Simulation summary

Compound; Space group; Theory; net spin moment [μ_B/atom]
NbY3O7; C2221; r2SCAN; 0.0